DFT results

Within PBEsol on r2SCAN geometries, vacancy-assisted Zr migration in TiSi (titanium monosilicide) (Pnma, #62) (Ti-site substitution plus Ti vacancy, b < c < a cell convention) (remark: the same calculation in r2SCAN missed its lab check) is found to have an activation energy of diffusion at a fixed vacancy concentration of 3.48 eV.
Within PBEsol on r2SCAN geometries, Ag migration by the vacancy mechanism in VN (P-6m2) (on N's site, paired with a vacancy of N) (remark: the same calculation in r2SCAN missed its lab check; an upper bound) is found to have an activation energy of diffusion at a fixed vacancy concentration of 2.37 eV.
Within PBEsol on r2SCAN geometries, vacancy-assisted Be migration in RuAl (ruthenium aluminide) (Pm$\bar{3}$m, #221) (Ru-site substitutional–vacancy pair, vacancy also on the Ru site) (remark: the same calculation in r2SCAN missed its lab check; an upper bound) is found to have an activation energy of diffusion at a fixed vacancy concentration of 2.18 eV.
Within PBEsol on r2SCAN geometries, vacancy-assisted W migration in NbAl$_{3}$ (niobium trialuminide) (I4/mmm, #139) (initial configuration W on Al site plus V(Al), ground-state pair has W shifted to the Nb site) (remark: the same calculation in r2SCAN missed its lab check; an upper bound) is found to have an activation energy of diffusion at a fixed vacancy concentration of 0.57 eV.
Vacancy-assisted W migration in NiSi$_{2}$ (nickel disilicide) (Fm$\bar{3}$m, #225) (Ni-site substitutional–vacancy pair, vacancy also on the Ni site) was studied in PBEsol on r2SCAN geometries (remark: the same calculation in r2SCAN missed its lab check), where its activation energy of diffusion at a fixed vacancy concentration equals 3.17 eV.
Within PBEsol on r2SCAN geometries, vacancy-assisted In migration in RuSi (ruthenium monosilicide) (Pm$\bar{3}$m, #221) (Si-site substitutional–vacancy pair, vacancy also on the Si site) (remark: the same calculation in r2SCAN missed its lab check) is found to have an activation energy of diffusion at a fixed vacancy concentration of 2.23 eV.
Within r2SCAN, Na migration by the vacancy mechanism in ZrB2 (P6/mmm) (on Zr's site, paired with a vacancy of Zr) (remark: this method missed its lab check; may not be converged with the cell's size; a lower, disordered structure isn't counted) is found to have an activation energy of diffusion at a fixed vacancy concentration of 5.40 eV.
Vacancy-assisted Fe migration in RhAl (rhodium aluminide) (Pm$\bar{3}$m, #221) (Al-site substitutional–vacancy pair, vacancy also on the Al site) was studied in r2SCAN (remark: this method missed its lab check), where its activation energy of diffusion at a fixed vacancy concentration equals 2.60 eV.
Within optB86b-vdW on r2SCAN geometries, vacancy-assisted Ge migration in Mo$_{2}$C (dimolybdenum carbide) (Pbcn, #60) (replacing molybdenum, paired with a molybdenum vacancy, with a < c < b) (remark: the same calculation in r2SCAN missed its lab check) is found to have an activation energy of diffusion at a fixed vacancy concentration of 2.32 eV.
Vacancy-assisted Ag migration in NbSi$_{2}$ (niobium disilicide) (P6$_{2}$22, #180) (Nb-site substitutional–vacancy pair, vacancy also on the Nb site) was studied in r2SCAN (remark: this method missed its lab check; an upper bound), where its activation energy of diffusion at a fixed vacancy concentration equals 4.55 eV.
Within r2SCAN, vacancy-assisted Au migration in AlTa$_{2}$C (P6$_{3}$/mmc, #194) (Al-site substitutional–vacancy pair, vacancy also on the Al site) (remark: this method missed its lab check) is found to have an activation energy of diffusion at a fixed vacancy concentration of 0.74 eV.
Vacancy-assisted Pd migration in Ta$_{2}$C (tantalum hemicarbide) (P$\bar{3}$m1, #164) (Ta-site substitutional–vacancy pair, vacancy also on the Ta site) was studied in RPBE on r2SCAN geometries (remark: the same calculation in r2SCAN missed its lab check), where its activation energy of diffusion at a fixed vacancy concentration equals 2.34 eV.
Vacancy-assisted Fe migration in Nb$_{4}$N$_{3}$ (I4/mmm, #139) (Nb-site substitutional–vacancy pair, vacancy also on the Nb site) was studied in RPBE on r2SCAN geometries (remark: the same calculation in r2SCAN missed its lab check), where its activation energy of diffusion at a fixed vacancy concentration equals 3.02 eV.
Re migration by the vacancy mechanism in TiB2 (P6/mmm) (on Ti's site, paired with a vacancy of Ti) was studied in PBEsol on r2SCAN geometries (remark: the same calculation in r2SCAN missed its lab check; may not be converged with the cell's size), where its activation energy of diffusion at a fixed vacancy concentration equals 6.50 eV.
Within PBEsol on r2SCAN geometries, vacancy-assisted Ru migration in AlSc (Pm$\bar{3}$m, #221) (initial configuration Ru on Sc site plus V(Sc), ground-state pair has Ru shifted to the Al site) (remark: the same calculation in r2SCAN missed its lab check; the whole cell distorts, so it may depend on the cell's size; may not be converged with the cell's size; an upper bound) is found to have an activation energy of diffusion at a fixed vacancy concentration of 1.34 eV.
Vacancy-assisted Ge migration in MoP (molybdenum phosphide) (P$\bar{6}$m2, #187) (P-site substitutional–vacancy pair, vacancy also on the P site) was studied in PBEsol on r2SCAN geometries (remark: the same calculation in r2SCAN missed its lab check), where its activation energy of diffusion at a fixed vacancy concentration equals 1.88 eV.